Calculated properties

With r²SCAN, we obtain for an In atom (bonded to 4 O; 2.79 Å from the defect) at interstitial H (charge -1; as a hydroxyl; nearest metals In at 2.4 Å, In at 2.7 Å, In at 2.8 Å, In at 2.8 Å and Zn at 3.2 Å) in amorphous ternary oxide containing indium and zinc in a mole ratio of 5 to 1 (remark: such values missed their lab check, which had only other elements; a learned potential made the glass; it may ionize in a larger cell; metals trap two of the electrons, and in HSE06 such forms are almost never as stable as charge +1; includes a lasting rearrangement of the glass) a ¹¹⁵In quadrupolar coupling constant C_Q of 418 MHz and a quadrupolar asymmetry of 0.57.